Calculated properties

| formula | space group | system | functional | result |
|---|---|---|---|---|
| Ca3MgS4 | No. 65 | - | LMBJ | calculated smallest direct gap 3.542 eV |
| HfSn2S6 | - | sheet, biaxial in-plane strain ε = +1.2% | r2SCAN | ionization potential 7.04 eV |
| BeZnSeTe | No. 46 | - | PET-OMAD-S (machine-learned potential) | shear modulus (Hill average) 32.52 GPa; Young's modulus (Hill average) 82.71 GPa; highest zone-centre vibration of the computed cell 507.6 cm⁻¹; energy relative to the Pmm2 order 2.043 meV/atom; Poisson's ratio (Hill average) 0.272; longitudinal speed of sound in a polycrystal 4.445 km/s |
| RuCo3Ag | No. 160 | pressurized to 8 GPa | r2SCAN | lattice constant a 2.602 Å; lattice constant c 31.78 Å; density 10.31 g/cm³; mean distance to the nearest neighbour 2.486 Å; shortest distance from Co to its first shell of neighbours 2.409 Å; longest distance from Co to its first shell of neighbours 2.716 Å |